Calculated properties

When AgCd2AlSe4 in I-42m is calculated with DFT (PBEsol), the elastic constant C13 is 49.86 GPa, the elastic constant C33 is 67.11 GPa, the elastic constant C44 is 23.16 GPa, the Poisson's ratio (Hill average) is 0.366, the longitudinal speed of sound in a polycrystal is 3.833 km/s and the transverse speed of sound in a polycrystal is 1.764 km/s.
When Ba6Mo2N6O in R-3 is calculated with DFT (PBEsol), the elastic constant C13 is 43.97 GPa, the elastic constant C33 is 59.31 GPa, the elastic constant C44 is 26.52 GPa, the Poisson's ratio (Hill average) is 0.307, the longitudinal speed of sound in a polycrystal is 3.931 km/s and the transverse speed of sound in a polycrystal is 2.076 km/s.
We ran rev-vdW-DF2 on Ca2Al2S5 in P-3m1 and found that its elastic constant C13 is 21.51 GPa, its elastic constant C33 is 56.90 GPa, its elastic constant C44 is 16.96 GPa and its Poisson's ratio (Hill average) is 0.275.
When Sc2SbAs in R-3m is calculated with r2SCAN meta-GGA, the elastic constant C13 is 56.56 GPa, the elastic constant C33 is 130.7 GPa, the elastic constant C44 is 62.79 GPa, the Poisson's ratio (Hill average) is 0.247, the longitudinal speed of sound in a polycrystal is 5.279 km/s and the transverse speed of sound in a polycrystal is 3.059 km/s.
When TaPd in P4/nmm is calculated with DFT (PBEsol), the elastic constant C13 is 178.1 GPa, the elastic constant C33 is 312.1 GPa, the elastic constant C44 is 122.4 GPa and the Poisson's ratio (Hill average) is 0.361.
When Ba4AsTe2I in I4/mmm (at the lattice parameters of Ba4SbTe2I) is calculated with r2SCAN meta-GGA, the elastic constant C13 is 8.95 GPa, the elastic constant C33 is 48.74 GPa, the elastic constant C44 is 11.53 GPa, the Poisson's ratio (Hill average) is 0.235, the longitudinal speed of sound in a polycrystal is 3.086 km/s and the transverse speed of sound in a polycrystal is 1.816 km/s.
We ran HISS on V2CrCu in P4/mmm and found that its elastic constant C13 is 174.3 GPa, its elastic constant C33 is 333.9 GPa, its elastic constant C44 is 74.94 GPa, its Poisson's ratio (Hill average) is 0.353, its longitudinal speed of sound in a polycrystal is 6.598 km/s and its transverse speed of sound in a polycrystal is 3.147 km/s.
We ran DFT (PBEsol) on Mg2BeCd3Se6 in P3m1 and found that its elastic constant C13 is 38.75 GPa, its elastic constant C33 is 95.05 GPa, its elastic constant C44 is 13.67 GPa, its Poisson's ratio (Hill average) is 0.367, its longitudinal speed of sound in a polycrystal is 3.953 km/s and its transverse speed of sound in a polycrystal is 1.809 km/s.
When AuCu2Al in P4/mmm (at the lattice parameters of PdCu2Al) is calculated with r2SCAN meta-GGA, the elastic constant C13 is 160.4 GPa, the elastic constant C33 is 247.4 GPa, the elastic constant C44 is 85.14 GPa and the Poisson's ratio (Hill average) is 0.382.
When NiCo6Al in P4/mmm is calculated with r2SCAN meta-GGA, the elastic constant C13 is 156.1 GPa, the elastic constant C33 is 254.3 GPa, the elastic constant C44 is 141.0 GPa, the largest spin moment on one atom is 2.027 μB and the Poisson's ratio (Hill average) is 0.329.
We ran DFT (PBEsol) on CaCu2Al in R-3m and found that its elastic constant C13 is 19.91 GPa, its elastic constant C33 is 80.22 GPa, its elastic constant C44 is 18.32 GPa, its Poisson's ratio (Hill average) is 0.262, its longitudinal speed of sound in a polycrystal is 5.001 km/s and its transverse speed of sound in a polycrystal is 2.842 km/s.
We ran r2SCAN+D3(BJ) on PoSbBr in P3m1 and found that its elastic constant C13 is 17.00 GPa, its elastic constant C33 is 36.10 GPa, its elastic constant C44 is 14.87 GPa and its Poisson's ratio (Hill average) is 0.266.
We ran HSE06 hybrid DFT on Sc2OsAu in P4/mmm and found that its elastic constant C13 is 108.0 GPa, its elastic constant C33 is 144.3 GPa, its elastic constant C44 is 70.55 GPa, its Poisson's ratio (Hill average) is 0.312, its longitudinal speed of sound in a polycrystal is 4.356 km/s and its transverse speed of sound in a polycrystal is 2.279 km/s.
We ran DFT (PBEsol) on UNiGa in P-62m and found that its elastic constant C13 is 123.6 GPa, its elastic constant C33 is 242.9 GPa, its elastic constant C44 is 70.99 GPa, its largest spin moment on one atom is 1.478 μB, its Poisson's ratio (Hill average) is 0.337 and its longitudinal speed of sound in a polycrystal is 4.061 km/s.
We ran r2SCAN meta-GGA on Hf2CoAl3 in P6_3/mmc and found that its elastic constant C13 is 67.04 GPa, its elastic constant C33 is 279.3 GPa, its elastic constant C44 is 112.0 GPa, its largest spin moment on one atom is 1.201 μB, its Poisson's ratio (Hill average) is 0.193 and its longitudinal speed of sound in a polycrystal is 5.715 km/s.
We ran DFT (PBEsol) on CuAlSiO4 in I-4 and found that its elastic constant C13 is 89.50 GPa, its elastic constant C33 is 153.7 GPa, its elastic constant C44 is 50.76 GPa, its Poisson's ratio (Hill average) is 0.328, its longitudinal speed of sound in a polycrystal is 6.298 km/s and its transverse speed of sound in a polycrystal is 3.188 km/s.